LAK + Boltzmann transport with a constant mean free path gives CaPd2As2 in I4/mmm (r²SCAN geometry) (remark: not checked against measurements) a transverse orbital magnetoresistance ratio averaged over three axes for field times mean free path of 100 T nm of 0.44 %, a transverse orbital magnetoresistance ratio averaged over three axes for field times mean free path of 1000 T nm of 19 %, a longitudinal Lorentz-force magnetoresistance Δρ/ρ_0 (three-axis mean, B × mean free path = 100 T nm) of 0.20 % and a longitudinal Lorentz-force magnetoresistance Δρ/ρ_0 (three-axis mean, B × mean free path = 1000 T nm) of 9.8 %.
r2SCAN+rVV10//rev-vdW-DF2 gives cyclo[CH(O)CHCHCHCH]* → C5H5* + O* on the Ir(211) surface (remark: the same calculation in rev-vdW-DF2 missed its lab check) an intrinsic activation energy of the surface step, from the adsorbed reactant of 1.17 eV.
HSE06 on r2SCAN geometries gives an O atom (bonded to 2 In and 2 Zn; 3.50 Å from the defect) at an O vacancy holding one H (charge +1; as H on metal; the missing O was bonded to 2 In, 1 Ga and 1 Zn; nearest metals Ga at 1.8 Å, Zn at 2.0 Å, In at 2.5 Å, In at 3.1 Å and In at 3.7 Å) in amorphous InGaZnO4 of low density (5.24 g/cm³) (remark: such values missed their lab check; a learned potential made the glass; the sign means little, as η is near 1) a nuclear quadrupole coupling constant C_Q of ¹⁷O of 1.33 MHz.
r2SCAN ΔSCF gives the complex formed by an O interstitial defect and substitutional N (O(i)–N(Ge)) in diamond-cubic germanium (at the measured lattice, charge +1, atom: Ge with 1 O at 1.76 Å, 1 N at 2.04 Å and 2 Ge at 2.51 Å, 1.8 Å from the defect) (remark: such values missed their lab check; one k-point can split like atoms by about 0.3 eV) an initial-state contribution to the Ge 2p core-level shift relative to the perfect crystal of 0.71 eV.